First-principles data

With PBEsol, we obtain for the (10-10) surface of Fe2Si [P-62m] (11.1 Å film) a γ_surf of 2.65 J/m². With HSE06, we obtain for the (010) surface of LiO3 [Imm2] (7.5 Å film) (remark: doubtful: it includes the strain energy of another functional's geometry) a γ_surf of 0.42 J/m². With PBEsol, we obtain for WHfSi (100) [Pnma] (thickness t = 13.8 Å) a γ_surf of 3.39 J/m². With PBEsol, we obtain for Ga₂Au₂HfLa (112̄0) [P6̄m2] (thickness t = 8.9 Å) a γ_surf of 1.55 J/m². With optPBE-vdW, we obtain for Pd₂Ta (001) [I4/mmm] (thickness t = 16.7 Å) a γ_surf of 2.03 J/m². Calculations on Ga₂Ni₃Sc (101̄0) [P6₃/mmc] (thickness t = 7.0 Å) with MACE-MPA-0 (machine-learned potential) yield a γ_surf of 1.63 J/m². With HISS, we obtain for Tl₂SeI₄ (101) [I4/mmm] (thickness t = 5.9 Å) (remark: doubtful: it includes the strain energy of another functional's geometry) a γ_surf of 0.05 J/m². Calculations on Sn₂Si₇C (112̄0) [R3m] (thickness t = 3.8 Å) with PBEsol yield a γ_surf of 1.02 J/m². Calculations on Zn₄Cu₂Mg (0001) [R3̄m] (thickness t = 6.2 Å) with SevenNet-0 (machine-learned potential) yield a γ_surf of 0.99 J/m². Calculations on Ni₃Pt₄Co₂ (100) [C2/m] (thickness t = 12.2 Å) with HISS (remark: doubtful: it includes the strain energy of another functional's geometry) yield a γ_surf of 1.66 J/m². Calculations on Al₂MgBa₂As₄ (010) [C2/m] (thickness t = 4.0 Å) with HSE06 (remark: doubtful: it includes the strain energy of another functional's geometry) yield a γ_surf of 0.51 J/m². Calculations on Pt₃Fe₂ (100) [Fdd2] (thickness t = 9.2 Å) with LDA (remark: doubtful: it includes the strain energy of another functional's geometry) yield a γ_surf of 2.03 J/m². With HSE12s, we obtain for Cd₄MgSe₅ (010) [Cm] (thickness t = 8.6 Å) (remark: doubtful: it includes the strain energy of another functional's geometry) a γ_surf of 0.36 J/m². With MACE-MPA-0 (machine-learned potential), we obtain for CuThPO (100) [P4/nmm] (thickness t = 3.9 Å) a γ_surf of 1.02 J/m². Calculations on Si₃C (112̄0) [P6̄m2] (thickness t = 8.5 Å) with PET-OMat-S (machine-learned potential) yield a γ_surf of 0.37 J/m². With HSE06, we obtain for AlRh₈ (110) [I4/mmm] (thickness t = 17.0 Å) (remark: doubtful: it includes the strain energy of another functional's geometry) a γ_surf of 2.21 J/m². Calculations on Ga₄PdPtSc₂ (010) [Amm2] (thickness t = 8.4 Å) with r²SCAN yield a γ_surf of 1.57 J/m². Calculations on ZnCuHf₄ (110) [P4/mmm] (thickness t = 6.7 Å) with TM (remark: doubtful: it includes the strain energy of another functional's geometry) yield a γ_surf of 2.32 J/m². Calculations on Cr₃V (001) [Cmcm] (thickness t = 4.0 Å) with HSE06 (remark: doubtful: it includes the strain energy of another functional's geometry) yield a γ_surf of 3.55 J/m². With HSE06, we obtain for PbFrCO₃F (112̄0) [P6̄m2] (thickness t = 8.1 Å) (remark: doubtful: the cells may differ in a second way, such as a distortion that only some of them made, so their differences needn't come from the stated change) a γ_surf of 0.19 J/m². With BEEF-vdW, we obtain for the (11-20) surface of WRuNiSi3 [R3m] (3.9 Å film) (remark: doubtful: it includes the strain energy of another functional's geometry) a γ_surf of 1.81 J/m². Calculations on ZnAuRh₂Ba₄ (112̄0) [P6̄m2] (thickness t = 6.8 Å) with r2SCAN+rVV10 yield a γ_surf of 0.67 J/m². With r²SCAN, we obtain for the (001) surface of CaAlF6 [Fm-3m] (8.1 Å film) a γ_surf of 0.34 J/m². With r2SCAN+SOC, we obtain for Au₄Y₂Mg₃ (112̄0) [P3̄m1] (thickness t = 9.5 Å) (remark: doubtful: it includes the strain energy of another functional's geometry) a γ_surf of 1.09 J/m². Calculations on SnTi₂ (101̄0) [P6₃/mmc] (thickness t = 16.3 Å) with PET-OMAD-S (machine-learned potential) yield a γ_surf of 1.78 J/m². Calculations on Pt₃Ti₂ (001) [Cmcm] (thickness t = 4.6 Å) with HSE06 (remark: doubtful: it includes the strain energy of another functional's geometry) yield a γ_surf of 1.67 J/m². Calculations on the (001) surface of IrN2 [P21/c] (6.9 Å film) with SCAN (remark: doubtful: it includes the strain energy of another functional's geometry) yield a γ_surf of 0.41 J/m². With MACE-MPA-0 (machine-learned potential), we obtain for SnNi₂Ti₂ (100) [P4₂/mnm] (thickness t = 6.7 Å) a γ_surf of 1.68 J/m². Calculations on In₃Cu₂Y₃ (101̄0) [P6̄2m] (thickness t = 19.4 Å) with HSE03 (remark: doubtful: it includes the strain energy of another functional's geometry) yield a γ_surf of 1.33 J/m². With r²SCAN, we obtain for the (10-11) surface of Ti10Sn7 [P-31m] (8.7 Å film) a γ_surf of 1.43 J/m². With r²SCAN, we obtain for the (001) surface of TiVGe [I4/mmm] (13.8 Å film) a γ_surf of 1.72 J/m². With HSE06, we obtain for Mg₂Sr₃Ba₃ (010) [Immm] (thickness t = 8.9 Å) (remark: doubtful: it includes the strain energy of another functional's geometry) a γ_surf of 0.36 J/m².